Computed values

With r2SCAN+rVV10, we obtain for ScSe3(010) surface (No. 63) an E_surf of 0.20 J m-2.
With r2SCAN+rVV10, we obtain for GaMg2N4Sb(230) surface (No. 31) an E_surf of 1.65 J m-2.